Simulation summary

formula, symmetry, case, theory, Bader charge of Al (ground state) [e], change in the Bader charge of Al (from the perfect crystal) [e]
alpha-Al2O3, "R-3c, No. 167", "complex of a native oxygen interstitial and a native oxygen interstitial, charge 0, atom: Al with 6 O at 1.80 to 2.10 Å, 1.8 Å from the defect", DFT-r2SCAN, 2.50, -0.01